{"formula": "CdSnSeO6", "sg": "P312", "xc": "DFT-r2SCAN", "lowest optical phonon at the zone centre (negative if imaginary) [cm⁻¹]": 109.1}
{"formula": "FrAgF5", "sg": "C2/m", "xc": "DFT-HSE06", "formation energy [eV per atom]": -1.41}
{"formula": "Hf2MoCN2", "sg": "Imm2", "xc": "SevenNet-l3i5 (machine-learned potential)", "shear modulus (Hill average) [GPa]": 91.28, "Young's modulus (Hill average) [GPa]": 244.6, "Poisson's ratio (Hill average)": 0.340, "longitudinal speed of sound in a polycrystal [km/s]": 5.660, "transverse speed of sound in a polycrystal [km/s]": 2.788, "elastic Debye temperature [K]": 411.5}
{"formula": "NbCu2Pt", "sg": "P4/mmm", "case": "on the lattice of NbRu2Pt", "xc": "DFT-PBEsol", "density of states within about 0.2 eV of the Fermi level [states/eV per atom]": 1.452, "mean Fermi velocity [10⁵ m/s]": 2.391, "Drude plasma energy (mean over directions) [eV]": 4.840, "Drude plasma energy (in the basal plane) [eV]": 5.277, "Drude plasma energy (along c) [eV]": 3.816, "resistivity times mean free path, ρλ (mean over directions) [10⁻¹⁶ Ω m²]": 6.872}